First-principles data

| Formula | System | Theory | Remark | Quadrupole coupling C_Q of ¹⁷O [MHz] |
|---|---|---|---|---|
| amorphous InGaZnO₄ | O atom (bonded to 1 In and 2 Zn; 3.77 Å from the defect) at an O vacancy holding two H (charge +2; as one H on metal and a hydroxyl; the missing O was bonded to 3 In; nearest metals In at 2.0 Å, In at 2.1 Å, In at 2.3 Å, Zn at 3.1 Å and In at 3.2 Å) | HSE06 on r2SCAN geometries | such values missed their lab check; a learned potential made the glass; the sign means little, as η is near 1 | 5.75 |